Computed values

* tetragonal Pd2TiO6 in P4_2/mnm, no. 136: r2SCANh average volume per atom 10 Å³/atom
* hexagonal MoAgAsS in P6_3mc, no. 186: r2SCAN+rVV10 average volume per atom 19 Å³/atom
* tetragonal Mo4Co4Si7 in I4/mmm, no. 139: DFT-r2SCAN average volume per atom 12 Å³/atom
* orthorhombic Cr2SnSe5 in Pnna, no. 52: r2SCAN+rVV10 average volume per atom 22 Å³/atom
* TaMo4C in P4/nmm: DFT-r2SCAN average volume per atom 14 Å³/atom
* W3S7 in P63cm: r2SCAN+rVV10 average volume per atom 21 Å³/atom
* rhombohedral Fe6WO12 in R-3, no. 148: DFT-HSE06 average volume per atom 10 Å³/atom
* monoclinic Ru2VO5 in P2_1/c, no. 14: r2SCAN+U average volume per atom 10 Å³/atom